| Compound | Symmetry | Case | Functional | Result |
|---|---|---|---|---|
| TiMoAl6(010) surface | C2/m, #12 | 7.6 Å slab | DFT-PBE | average nearest-neighbour interatomic distance 2.666 Å; slab thickness between the outermost nuclei 5.830 Å; minimum nearest-neighbour distance 2.563 Å |
| AgAlSSe(010) surface | Cc, #9 | 12.5 Å slab | DFT-PBE | average nearest-neighbour interatomic distance 2.377 Å; slab thickness between the outermost nuclei 11.59 Å; minimum nearest-neighbour distance 2.258 Å |
| platinum dibismuthide(100) surface | I4/mmm, #139 | 5.1 Å slab | DFT-PBEsol | average nearest-neighbour interatomic distance 2.858 Å; slab thickness between the outermost nuclei 3.010 Å; minimum nearest-neighbour distance 2.806 Å |
| CoCuGe2(100) surface | Pmn2_1, #31 | 5.2 Å slab | DFT-PBEsol | average nearest-neighbour interatomic distance 2.303 Å; slab thickness between the outermost nuclei 3.462 Å; minimum nearest-neighbour distance 2.253 Å |
| TiReSi | P-62m | (10-10) surface, 7.9 Å film | DFT-PBE | average nearest-neighbour interatomic distance 2.497 Å; slab thickness between the outermost nuclei 6.158 Å; minimum nearest-neighbour distance 2.454 Å |
| cupric oxide(101) surface | P4_2/mmc, #131 | 10.1 Å slab | DFT-PBEsol | average nearest-neighbour interatomic distance 1.884 Å; slab thickness between the outermost nuclei 8.655 Å; minimum nearest-neighbour distance 1.833 Å |
| rock-salt indium nitride(001) surface | Fm-3m, #225 | 11.8 Å slab | DFT-PBE | average nearest-neighbour interatomic distance 2.337 Å; slab thickness between the outermost nuclei 9.386 Å; minimum nearest-neighbour distance 2.332 Å |
| Pb2SSe(11-20) surface | R-3m, #166 | 6.5 Å slab | DFT-PBE | average nearest-neighbour interatomic distance 2.920 Å; slab thickness between the outermost nuclei 4.287 Å; minimum nearest-neighbour distance 2.872 Å |
| WMoS2Se2 | Pm, #6 | two-dimensional (2D) nanosheet, 3-layer slab | PBE+D3(BJ) | average nearest-neighbour interatomic distance 2.446 Å; thickness d from the bottommost to the topmost atom 15.73 Å; average layer-to-layer distance 6.237 Å |
| ZrTaC2(110) surface | P4/mmm, #123 | 9.1 Å slab | DFT-PBEsol | average nearest-neighbour interatomic distance 2.199 Å; slab thickness between the outermost nuclei 6.903 Å; minimum nearest-neighbour distance 2.063 Å |
| IrMoO5(010) surface | Amm2, #38 | 7.9 Å slab | DFT-PBE | average nearest-neighbour interatomic distance 1.877 Å; slab thickness between the outermost nuclei 7.463 Å; minimum nearest-neighbour distance 1.779 Å |
| MoIr3(111) surface | Pm-3m, #221 | 8.9 Å slab | DFT-PBEsol | average nearest-neighbour interatomic distance 2.614 Å; slab thickness between the outermost nuclei 6.564 Å; minimum nearest-neighbour distance 2.559 Å |